With r²SCAN, we obtain for a F atom occupying an O lattice site (FO) in cubic Ba2CdPoO6 in Fm-3m, cubic (on 1 of 24 sublattice sites) (remark: doubtful) a substitution energy of -1.97 eV.
With vdW-DF2, we obtain for a W atom occupying a Sr lattice site (WSr) (site 1 of 2) in trigonal LiSr3Ru2O9 in P-3, trigonal (on 1 of 9 sublattice sites) (remark: doubtful: it includes the strain energy of another functional's geometry) a substitution energy of 4.15 eV.
Calculations on an Al atom occupying an In lattice site (AlIn) (site 4 of 6) in trigonal In3GaSe2S2 in P3m1, trigonal (on 1 of 18 sublattice sites) with r2SCAN+D3(BJ)-ATM yield a substitution energy of -0.64 eV.
Calculations on an Ir atom occupying an Al lattice site (IrAl) in CsCl-type NiAl (on 1 of 16 sublattice sites) with LDA (remark: doubtful: it includes the strain energy of another functional's geometry) yield a substitution energy of 1.24 eV.
With optB88-vdW, we obtain for a Sb atom occupying a Ta lattice site (SbTa) in triclinic Ta2Pt3S2Se8 in P-1, triclinic (on 1 of 4 sublattice sites) (remark: doubtful: it includes the strain energy of another functional's geometry) a substitution energy of 2.49 eV.
With r²SCAN, we obtain for a P atom occupying a Se lattice site (PSe) (site 2 of 3) in monoclinic Zn6S2Se3Te in Cm, monoclinic (on 1 of 9 sublattice sites) a substitution energy of 1.87 eV.
With PBEsol+D3(BJ), we obtain for a Te atom occupying a P lattice site (TeP) (site 2 of 5) in monoclinic SbP5 in Cm, monoclinic (on 1 of 30 sublattice sites) (remark: doubtful: it includes the strain energy of another functional's geometry) a substitution energy of 0.10 eV.
With GGA-PBEsol, we obtain for a Li atom occupying a Pd lattice site (LiPd) (site 4 of 4) in tetragonal Zr2Pd9Zn in P4/mmm, tetragonal (on 1 of 36 sublattice sites) a substitution energy of 0.00 eV.
With BEEF-vdW, we obtain for a Cl atom occupying a N lattice site (ClN) in tetragonal Ba2CoAgN in P4/mmm, tetragonal (on 1 of 6 sublattice sites) (remark: doubtful: it includes the strain energy of another functional's geometry) a substitution energy of -0.92 eV.
Calculations on an Ir atom occupying a Ti lattice site (IrTi) in corundum-type Ti2O3 in R-3c, rhombohedral (on 1 of 16 sublattice sites) with SCAN+rVV10 (remark: doubtful: it includes the strain energy of another functional's geometry) yield a substitution energy of 7.50 eV.
With SCAN+rVV10, we obtain for Sb substituting for S (next to 3 In and 1 Mg) in MgMnIn4S8 in R3m (1 in 16) (remark: not the ground state; doubtful: it includes the strain energy of another functional's geometry) a substitution energy of 3.21 eV.
Calculations on a Sb atom occupying a Sn lattice site (SbSn) in monoclinic Ag4Sn2Se5 in C2/m, monoclinic (on 1 of 6 sublattice sites) with r²SCAN yield a substitution energy of 0.42 eV.
With r2SCAN+D3(BJ), we obtain for a Br atom occupying a S lattice site (BrS) (site 1 of 3) in triclinic HfSn3S4Se4 in P1, triclinic (on 1 of 12 sublattice sites) a substitution energy of -0.46 eV.
Calculations on a Hg atom occupying a Tl lattice site (HgTl) in hexagonal TlBr in P6_3/mmc, hexagonal (on 1 of 18 sublattice sites) with r2SCAN+rVV10 yield a substitution energy of 1.80 eV.
With GGA-PBEsol, we obtain for an I atom occupying a Se lattice site (ISe) (site 3 of 5) in triclinic Ti3Se5 in P-1, triclinic (on 1 of 20 sublattice sites) a substitution energy of 0.73 eV.
Calculations on Sn substituting for Pt in PtIn2 in Fm-3m (1 in 8) with HSE06 yield a substitution energy of 1.97 eV.
With HSE06, we obtain for a Lu atom occupying an Y lattice site (LuY) (7-fold site) in rhombohedral Y4Ir2Pd in R-3m, rhombohedral (on 1 of 16 sublattice sites) a substitution energy of -0.14 eV.
With PET-OMat-S (machine-learned potential), we obtain for a Ge atom occupying an Al lattice site (GeAl) in rhombohedral Ca2PdAl3 in R-3m, rhombohedral (on 1 of 12 sublattice sites) a substitution energy of -0.31 eV.
With HSE06, we obtain for a Ca atom occupying a Nb lattice site (CaNb) in CuAu-type NbIr (on 1 of 16 sublattice sites) (remark: doubtful) a substitution energy of 2.32 eV.
With PET-MAD-S 1.6+D3(BJ) (machine-learned potential), we obtain for a Se atom occupying a Te lattice site (SeTe) (next to 3 Sb) in monoclinic BiSb3Te3 in C2/m, monoclinic (on 1 of 18 sublattice sites) a substitution energy of -0.12 eV.
With PET-OMAD-S (machine-learned potential), we obtain for a W atom occupying a Nb lattice site (WNb) (next to 3 C and 3 N) in monoclinic Zr3Nb2CN4 in Cm, monoclinic (on 1 of 6 sublattice sites) a substitution energy of 1.80 eV.
With HSE06+D3(BJ), we obtain for a Ga atom occupying a Ge lattice site (GaGe) (next to 2 S and 4 Se) in monoclinic Sn2Ge2SSe7 in Pm, monoclinic (on 1 of 4 sublattice sites) (remark: doubtful: it includes the strain energy of another functional's geometry) a substitution energy of -0.14 eV.
Calculations on a Bi atom occupying a Sn lattice site (BiSn) (next to 1 Ge and 3 Sn) in monoclinic Sn5Ge2Si5 in Pm, monoclinic (on 1 of 10 sublattice sites) with r²SCAN yield a substitution energy of 0.75 eV.
With HSE06, we obtain for a Sb atom occupying a S lattice site (SbS) in cubic Zn4SSe3 in P-43m, cubic (on 1 of 4 sublattice sites) (remark: doubtful: it includes the strain energy of another functional's geometry) a substitution energy of 3.25 eV.
Calculations on a Sb atom occupying a Se lattice site (SbSe) (next to 4 Ag and 2 Bi) in monoclinic Ag3BiSe4 in C2/m, monoclinic (on 1 of 16 sublattice sites) with r²SCAN yield a substitution energy of 0.75 eV.
With MS-PBEl, we obtain for a Ga atom occupying a Cd lattice site (GaCd) (site 2 of 5) in trigonal Cd5Zn3S8 in P3m1, trigonal (on 1 of 15 sublattice sites) (remark: doubtful: it includes the strain energy of another functional's geometry) a substitution energy of 0.88 eV.
Calculations on Pb substituting for V in MgV2O4 in I41/amd (1 in 8) with r2SCAN-L (remark: doubtful: it includes the strain energy of another functional's geometry) yield a substitution energy of 4.92 eV.
Calculations on a S atom occupying an As lattice site (SAs) in monoclinic K3BAs2 in C2/c, monoclinic (on 1 of 8 sublattice sites) with vdW-DF2 (remark: doubtful: it includes the strain energy of another functional's geometry) yield a substitution energy of -0.57 eV.
With r2SCAN+SOC, we obtain for an In atom occupying an Ag lattice site (InAg) in tetragonal Au4Ag in I4/mmm, tetragonal (on 1 of 5 sublattice sites) (remark: doubtful: it includes the strain energy of another functional's geometry) a substitution energy of -0.33 eV.
With HSE06, we obtain for a Cd atom occupying an In lattice site (CdIn) (site 5 of 7) in monoclinic In7P6Sb in Cm, monoclinic (on 1 of 21 sublattice sites) a substitution energy of 0.31 eV.
With GGA-PBEsol, we obtain for a Ni atom occupying a Ta lattice site (NiTa) in M-type LuTaO4 (on 1 of 4 sublattice sites) a substitution energy of 10.32 eV.
Calculations on a Cr atom occupying a vanadium lattice site (Cr_V) in cubic VZn7 in Fm-3m, cubic (on 1 of 4 sublattice sites) with MACE-MPA-0 (machine-learned potential) yield a substitution energy of 0.32 eV.